DFT results

Compound  Case  Functional  Remark  Result
Si-N bond-breaking reaction in wet etching of silicon nitride by aqueous F⁻ (cluster model SiF3-N(SiH3)2)  2 additional explicit water molecules, 1 M etchant, associative mechanism  LC-ωPBE-D3(BJ)/SMD//B3LYP-D4  this method missed its lab check; the change with temperature is unreliable; ωB97M-V's Si-N barriers are far below those from measured etch rates  log10 of the per-bond transition state theory rate in s⁻¹ at 80 °C in 1 M etchant 5.0
OH⁻-mediated Ga–As bond scission in the GaAs model cluster Ga(OH)2(H2O)-AsH2 in water  no extra explicit H2O, [etchant] = 1 M, hydrolytic pathway  ωB97M-V/SMD//B3LYP-D4  this method missed its lab check; the metal has fewer neighbors than in many solids, so may react far more easily than its film; the metal may hold too few waters; with so few waters the barrier may be far off; ωB97M-V's barriers on metals are below measured ones  log10 of the per-bond transition state theory rate in s⁻¹ at 25 °C in 1 M etchant -3.9
cluster-model (Si10, H-capped, (100)-like) edge Si(OH)2-Si bond under oxidation by H2O2 with HF in aqueous solution  stepwise oxidation by 1 molar preassociated etchant with 3 added explicit waters  ωB97M-V/C-PCM//B3LYP-D4  this method missed its lab check; the change with temperature is unreliable  log10 k (Eyring, per bond, k in s⁻¹, 80 °C, 1 M preassociated etchant) -2.2
the aqueous cleavage of the Si-O bond of Si(OH)2F-OSi(OH)3 (a cluster model of SiO2) by F⁻  2 further explicit waters, etchant at 1 mol/L, associative path  ωB97M-V/C-PCM//B3LYP-D4  this method missed its lab check; the change with temperature is unreliable  log10 of the per-bond transition state theory rate in s⁻¹ at 80 °C in 1 M etchant 3.8
Si–Si bond-breaking reaction in H2O solution between the HF2⁻ anion and the SiH-Si backbond of the H-saturated Si9 single-dimer cluster representing the Si(100) surface  3 additional explicit water molecules, 1 M etchant, associative mechanism  LC-ωPBE-D3(BJ)/SMD//B3LYP-D4  this method missed its lab check; the change with temperature is unreliable  log10 of the per-bond transition state theory rate in s⁻¹ at 80 °C in 1 M etchant -6.9
Si-O hydrolysis step in acidic wet etching of SiO2 (modeled by the Si(OH)3-OSiH3 cluster) with aqueous H3O⁺  6 additional explicit water molecules, 1 M etchant, associative mechanism  LC-ωPBE-D3(BJ)/SMD//B3LYP-D4  this method missed its lab check; the change with temperature is unreliable; probably too high, as the hydronium must stay beside the bond  log10 of the per-bond transition state theory rate in s⁻¹ at 80 °C in 1 M etchant 0.5; log10 of the per-bond transition state theory rate in s⁻¹ at 160 °C in 1 M etchant 1.0
aqueous oxidation of the Ge-Ge bond of Ge(OGeH3)2(GeH3)-GeH3 (a cluster model of germanium under its native oxide) by HO2⁻  explicit solvation by 3 extra waters, 1 molar etchant, oxidation in more than one elementary step  LC-ωPBE-D3(BJ)/SMD//B3LYP-D4  this method missed its lab check; the change with temperature is unreliable; ωB97M-V's barriers for Ge and SiGe are far above those from measured etch rates  log10 of the per-bond transition state theory rate in s⁻¹ at 80 °C in 1 M etchant -3.6
aqueous-phase reaction of HF plus HCl with the low-k SiCOH model cluster Si(CH3)(OH)2–OSi(OH)3 that breaks the Si–O bond  microsolvated by 3 additional H2O, c(preassociated etchant) = 1 mol/L, associative path  ωB97M-V/C-PCM//B3LYP-D4  this method missed its lab check; the change with temperature is unreliable  log10 k (Eyring, per bond, k in s⁻¹, 80 °C, 1 M preassociated etchant) 4.9
Si(SiH3)2F-H + H2O (aqueous Si–H cleavage, H3PO4-assisted, Si cluster model)  3 additional explicit water molecules, 1 M etchant, associative mechanism  ωB97M-V/C-PCM//B3LYP-D4  this method missed its lab check; the change with temperature is unreliable  log10 of the per-bond transition state theory rate in s⁻¹ at 80 °C in 1 M etchant -2.2; log10 of the per-bond transition state theory rate in s⁻¹ at 160 °C in 1 M etchant -1.2
silicon nitride wet-etch step in which aqueous HF with H3PO4 breaks the Si-N bond of the model cluster Si(NH2)(OH)2-NHSiH3  microsolvated by 3 additional H2O, c(preassociated etchant) = 1 mol/L, associative path  ωB97M-V/C-PCM//B3LYP-D4  this method missed its lab check; the change with temperature is unreliable; probably overstates the barrier, as another protonated group would leave first; ωB97M-V's Si-N barriers are far below those from measured etch rates  log10 k (Eyring, per bond, k in s⁻¹, 80 °C, 1 M preassociated etchant) 3.2; log10 k (Eyring, per bond, k in s⁻¹, 160 °C, 1 M preassociated etchant) 5.1
aqueous-phase rupture of the Ge–H bond of GeH3-H by the HF2⁻ anion, with the NH4⁺ cation  3 extra explicit H2O, [preassociated etchant] = 1 M, direct route, no adduct  r2SCAN-D4/SMD//B3LYP-D4  this method missed its lab check; the change with temperature is unreliable; ωB97M-V's barriers for Ge and SiGe are far above those from measured etch rates  log10 k (Eyring, per bond, k in s⁻¹, 80 °C, 1 M preassociated etchant) -5.3
Si–Si bond cleavage in Si(OH)3-Si(SiH3)(GeH3)2 (SiGe cluster model) by H2O in aqueous solution  associative route in pure H₂O, 3 explicit waters in addition to the reactants  r2SCAN-D4/SMD//B3LYP-D4  this method missed its lab check; the change with temperature is unreliable  log10 of the per-bond transition state theory rate in s⁻¹ at 80 °C in pure H2O 0.8; log10 of the per-bond transition state theory rate in s⁻¹ at 160 °C in pure H2O 1.2